Simulation summary

When a free-standing 2D crystal of rhombohedral MnS₂ (manganese disulfide) (space group R3̄m, #166) (4 layers) is calculated with r²SCAN+rVV10, the CBM depth below vacuum is 5.50 eV.
We ran HSE06 on a (1 0 0)-oriented surface of orthorhombic Ga₂BN₂P (space group Imm2, #44) (4.8 Å film) and found that its CBM depth below vacuum is 4.17 eV.
We ran optPBE-vdW on a free-standing 2D crystal of rhombohedral TeSe₂ (space group R3̄m, #166) (5 layers) and found that its CBM depth below vacuum is 5.56 eV.
When a free-standing 2D crystal of rhombohedral ScSiSe₃ (space group R3̄, #148) (4 layers) is calculated with r2SCAN, the CBM depth below vacuum is 4.88 eV.
We ran HISS on the (11-20) surface of GaAlBi2 (space group R3m) (9.0 Å film) and found that its CBM depth below vacuum is 3.68 eV.
We ran r2SCAN on a (1 0 0)-oriented surface of orthorhombic LuFeO₃ (space group Pnma, #62) (11.0 Å film) and found that its CBM depth below vacuum is 4.46 eV.
When a (112̄0)-oriented surface of hexagonal CsZnAs (space group P6̄m2, #187) (6.3 Å film) is calculated with r2SCAN, the CBM depth below vacuum is 2.17 eV.
We ran HSE12s on a free-standing 2D crystal of In₄Se₃S and found that its CBM depth below vacuum is 4.20 eV.